- bare Si(001)-2×1, band of the Ge-H stretch of GeH bonded to three Si (one mode per cell) at the reacting site after the step H2O(g) → OH* + H* (at the two atoms of one dimer (bare Si and bare Ge)), in-plane cell area of 2.4 nm²: rev-vdW-DF2 (remark: not checked against measurements; the product may have lower forms) out-of-plane IR intensity per cell 24 km/mol
- bixbyite In₂O₃ (space group Ia3̄), mercury substituting for indium, charge 0, spin 1/2, on the In site with 6 O at a mean 2.19 Å, about C2 symmetry, nucleus: In with 6 O at 2.13 to 2.23 Å, 2.21 Å from the atom with the most spin, mean of 2 alike: HSE (remark: the isotropic part lacks core polarization) A(¹¹⁵In) principal value (smallest in magnitude) -38.4 MHz, A(¹¹⁵In) principal value (second largest in magnitude) -41.5 MHz, ¹¹⁵In hyperfine A-tensor eigenvalue with the largest absolute value -42.1 MHz
- amorphous InZnO_x (In/Zn = 5/1), O atom (bonded to 3 In and 1 Zn; 3.28 Å from the defect) at interstitial H (charge -1; as a hydroxyl; nearest metals Zn at 2.3 Å, Zn at 2.6 Å, In at 2.7 Å, In at 2.7 Å and In at 3.0 Å): r²SCAN (remark: not checked against measurements; a learned potential made the glass; it may ionize in a larger cell; metals trap two of the electrons, and in HSE06 such forms are almost never as stable as charge +1; includes a lasting rearrangement of the glass; without the cell's charged background, about 0.2 eV higher per unit of positive charge; with the core hole its sign may differ) ΔEB(O 1s, initial state) with respect to the pristine-film O average 0.25 eV, ΔEB(O 1s, initial state) with respect to the same site in the defect-free cell 0.29 eV
- zincite (ZnO), defect pair of lithium substituting for zinc and the lithium interstitial, charge 0, Cs symmetry, local vibrational mode: the 6th highest of 8, in a phonon gap: r²SCAN (remark: its lab check passed, but had no case like this; the structure may be metastable in r2SCAN) ⁷Li→⁶Li isotope shift of the harmonic frequency at both defect Li atoms 2.8 cm^-1, change in harmonic vibrational frequency on ¹⁸O labelling of one ¹⁶O lying 1.82 Å from the Li of the defect -5.7 cm^-1